Computed values

## CrLu2O6 [#121]
HSE06 results
remark: without LO-TO splitting
highest optical phonon frequency at Γ: 1005 1/cm

## Mg8Sn3Ge [Pm-3m]
PET-OMAD-S (machine-learned potential) results
cell volume per atom: 25 Å³/atom

## ordered In0.25Al0.75Sb [#160], keeping the GaAl3Sb4 lattice
PBEsol results
lowest optical-branch frequency at the BZ center (negative for an imaginary mode): 28.56 1/cm

## Al4AgNiIr2 [#65]
PBEsol results
bulk modulus K: 180 GPa

## Nb4RuAlN2 [P-6m2]
r²SCAN+D3(BJ)-ATM results
electronic density of states near the Fermi level (within about 0.2 eV): 0.493 states/eV per atom

## Au2RuY3 [#123]
r²SCAN+rVV10 results
electronic density of states near the Fermi level (within about 0.2 eV): 0.551 states/eV per atom

## ordered SiSe1.5S0.5 [#4]
HSE06+D3 results
Γ-point frequency of the computational cell's topmost phonon branch: 536.2 1/cm
energy of mixing ΔE_mix (reference states: SiS2 and SiSe2, both in space group P21/c): 3.209 meV atom⁻¹

## SnBi2PbO6 [#146]
HSE06 results
cell volume per atom: 16 Å³/atom

## WVAl [#156]
HSE06 results
computed band-gap energy: 0.0 eV

## Ir2RhTa [#123], keeping the TaRhNi2 lattice
SCAN results
electronic density of states near the Fermi level (within about 0.2 eV): 0.304 states/eV per atom
average electron speed at the Fermi level: 7.327 10⁵ m/s

## Na2SrAsF [P4/mmm]
LDA results
hole effective mass (harmonic mean over directions): 0.290 m_0
Voigt–Reuss–Hill shear modulus: 33.85 GPa
E_VRH: 81.55 GPa
single-crystal elastic constant C11: 105.0 GPa
single-crystal elastic constant C12: 23.49 GPa

## Mg3STe2 [#44]
HSE06 results
conduction-band effective mass: 0.22 m_0